DFT results

With DFT (r2SCAN), we obtain for GaPt₃Y₄ in Pmm2 (+1% biaxial strain in the (001) plane) a longest distance from Ga to its first shell of neighbours of 3.086 Å and a strain normal to the (001) plane of -1.063 %.